{"formula": "S1 Se1 Ta1", "sg": "C2", "xc": "r²SCAN+rVV10", "heat of formation [eV per atom]": -1.06}